First-principles data

An ultrathin sheet of ReMoS₂Se₂ was studied in GGA-PBE, where its length of lattice vector a equals 3.189 Å, its lattice parameter b equals 5.652 Å, its mean nearest-neighbour distance equals 2.438 Å, its thickness between the outermost atoms equals 3.425 Å, its d_min(S–first shell) equals 2.371 Å and its maximum first-shell bond length around sulfur equals 2.475 Å. CsCl-type cobalt monosilicide in Pm3̄m was studied in RPBE (remark: doubtful: it includes the strain energy of another functional's geometry), where its energy difference ΔE with respect to the P213 phase equals 198.6 meV atom⁻¹. LaMnAu₂ in P4/mmm (+2% (001) biaxial strain, out-of-plane dimension fixed) was studied in revPBE, where its density of states within about 0.2 eV of the Fermi energy equals 0.695 states/eV per atom, its mean carrier speed at the Fermi energy equals 4.207 10⁵ m/s, its spin polarisation in the vicinity of the Fermi level equals -26.89 % and its highest spin moment of any atom equals 3.967 Bohr magnetons. Within MACE-MPA-0 (machine-learned potential), InRuF₄ in P4̄3m is found to have a stiffness matrix element C11 of 66.55 GPa, a stiffness matrix element C12 of 61.12 GPa and a stiffness matrix element C44 of -1.77 GPa. TiWCu₂ in Pmm2 was studied in optB86b-vdW, where its calculated E_gap equals 0.00 eV. TaW in Pm3̄m was studied in EAM (force field), where its polycrystalline shear modulus in the Voigt-Reuss-Hill approximation equals 103.2 GPa, its VRH-averaged elastic modulus E equals 271.1 GPa, its stiffness matrix element C11 equals 352.4 GPa, its stiffness matrix element C12 equals 188.1 GPa, its stiffness matrix element C44 equals 120.1 GPa and its polycrystalline Poisson's ratio ν (Hill average) equals 0.314. Within DFT-LDA, an ultrathin sheet of GeSnSe₄ (strained +2.4% along both in-plane axes) (remark: doubtful) is found to have a strain energy of 12.02 meV atom⁻¹. Y₂AlN₃ in P6₃mc (lattice fixed to that of In₂AlN₃) was studied in PBE0@PBE, where its calculated E_gap equals 3.85 eV.